A Ga atom (with a share of the trapped electrons; neighbours O at 1.87, 1.89 and 1.92 Å; nearest metal Zn at 2.31 Å; 4.15 Å from the defect) at interstitial H (charge -1; as a hydroxyl; nearest metals Zn at 2.2 Å, Zn at 2.5 Å, Ga at 2.5 Å, Ga at 2.7 Å and Ga at 2.7 Å) in amorphous ternary oxide containing gallium and zinc in a mole ratio of 2 to 1 was studied in DFT-r2SCAN (remark: such values missed their lab check; a learned potential made the glass; the structure isn't a minimum in HSE06; metals trap two of the electrons; includes a lasting rearrangement of the glass), where its C_Q(⁷¹Ga) equals -33.2 MHz and its EFG asymmetry parameter η equals 0.19.
Within DFT-r2SCAN, a Ga atom (bonded to 4 O at 1.83 to 1.88 Å) (the highest in coupling of 3 such) in amorphous Ga-Zn oxide (Ga:Zn = 1:1) (defect-free, quenched sample 6) (remark: such values missed their lab check; a learned potential made the glass) is found to have a C_Q(⁷¹Ga) of 10.8 MHz and an EFG asymmetry parameter η of 0.58.
Within DFT-r2SCAN, a Ga atom (bonded to 4 O; 3.87 Å from the defect) at interstitial H (charge -1; as H on metal; nearest metals Ga at 1.6 Å, Ga at 1.9 Å, Ga at 2.6 Å, Ga at 2.9 Å and Ga at 3.0 Å) in amorphous In-Ga oxide (In:Ga = 1:5) (remark: such values missed their lab check; a learned potential made the glass; usually not the lowest form at this charge) is found to have a C_Q(⁷¹Ga) of -11.0 MHz and an EFG asymmetry parameter η of 0.87.
A Ga atom (bonded to 5 O at 1.87 to 1.95 Å) in amorphous ternary oxide containing gallium and zinc in a mole ratio of 5 to 1 (defect-free, quenched sample 7) was studied in HSE06 on r2SCAN geometries (remark: such values missed their lab check; a learned potential made the glass), where its C_Q(⁷¹Ga) equals 25.1 MHz.